First-principles data

HfNa<sub>3</sub>Se<sub>8</sub>Y<sub>3</sub> (#166) was studied in r²SCAN+rVV10, where its hole mass (in the ab plane) equals 0.49 m_e and its hole mass (along c) equals 4.9 m_e. Bi<sub>3</sub>Se<sub>6</sub>Y (#11) was studied in r²SCAN+rVV10, where its hole mass (at 3° from c) equals 0.52 m_e, its hole mass (along b) equals 1.1 m_e and its hole mass (at 3° from the normal to the bc plane) equals 2.5 m_e. Within r²SCAN+rVV10, ZrSnO3 (R-3) is found to have a hole mass (in the ab plane) of 0.53 m_e and a hole mass (along c) of 0.83 m_e. Na<sub>3</sub>Te<sub>4</sub>U (#13) was studied in r²SCAN+rVV10, where its hole mass (along [101]) equals 0.87 m_e, its hole mass (along b) equals 1.1 m_e and its hole mass (along [10−1]) equals 35 m_e. PbS<sub>4</sub>Tl<sub>2</sub>Zr (#15) was studied in r²SCAN+rVV10, where its hole mass (at 5° from the normal to the bc plane) equals 0.25 m_e, its hole mass (along b) equals 0.50 m_e and its hole mass (at 5° from c) equals 0.62 m_e. Cl<sub>9</sub>Cs<sub>3</sub>Li<sub>2</sub>U (#164) was studied in r²SCAN+U, where its hole mass (in the ab plane) equals 16 m_e. Within r²SCAN+U, VOF (vanadium(III) oxyfluoride) (#5) is found to have a hole mass (at 5° from the normal to the bc plane) of 8.8 m_e, a hole mass (along b) of 12 m_e and a hole mass (at 5° from c) of 34 m_e. F<sub>6</sub>LiScSn (#149) was studied in r²SCAN, where its hole mass (in the ab plane) equals 2.5 m_e and its hole mass (along c) equals 1.1 m_e. B<sub>2</sub>K<sub>3</sub>O<sub>12</sub>Ta<sub>3</sub> (#189) was studied in r²SCAN, where its hole mass (in the ab plane) equals 12 m_e and its hole mass (along c) equals 2.5 m_e. Within r²SCAN+U+rVV10, Cl<sub>5</sub>CoCsRb<sub>2</sub> (#140) is found to have a hole mass (in the ab plane) of 11 m_e and a hole mass (along c) of 4.9 m_e. Within r²SCAN+rVV10, As<sub>2</sub>SeTe<sub>2</sub> (#166) is found to have a hole mass (in the ab plane) of 0.32 m_e and a hole mass (along c) of 0.33 m_e. Within r²SCAN, CCsN<sub>2</sub>Rb (#8) is found to have a hole mass (along b) of 0.93 m_e, a hole mass (at 18° from the normal to the ab plane) of 3.9 m_e and a hole mass (at 18° from a) of 22 m_e.